Computed values

Calculations on Fe2CrTi2O8 [No. 7] with r2SCAN+U (remark: the magnetic order is undecided) yield a net magnetization of 0.23 Bohr magnetons per atom.
Calculations on BaAg8 [Imm2] with PBEsol yield a net magnetization of 0.00 Bohr magnetons per atom.